- cubic Mo6GaGe [Pm-3, #200]: HSE06 hybrid DFT (remark: doubtful: it includes the strain energy of another functional's geometry) alloy formation enthalpy from the Pm-3n parent compounds Mo3Ge and Mo3Ga -7.065 meV atom⁻¹